H interface diffusion at the Mo(110) ∥ TiN(111) CSL interface (Ti termination), commensurate 14:13 interface supercell, rotated 0.8°, TiN strained 0.2%/-2.7% by RPBE (remark: the same calculation in r2SCAN missed its lab check; an idealized interface) → energy of substitutional H relative to the lowest-energy H configuration there 2.34 eV, energy of H in the interstitial position above its ground-state configuration there 0.00 eV
diffusion of H along the Cu(111)–α-Al2O3(0001) coincidence boundary, Al2O3 being Al-terminated, commensurate 13:4 interface supercell, rotated 13.9°, Al2O3 strained -4.2%/-4.2% by DFT-PBEsol (remark: the same calculation in r2SCAN missed its lab check; an idealized interface; the cell's two interfaces act on each other across the thin layer) → energy of substitutional H relative to the lowest-energy H configuration there 0.00 eV, energy of H in the interstitial position above its ground-state configuration there 0.30 eV
hydrogen diffusing through bulk aluminum by DFT-r2SCAN (remark: this method missed its lab check) → energy of substitutional H relative to the lowest-energy H configuration there 0.32 eV, energy of H in the interstitial position above its ground-state configuration there 0.00 eV